Simulation summary

Fe9Si [R-3m, #166] / r2SCAN / net magnetization: 2.3 μ_B/atom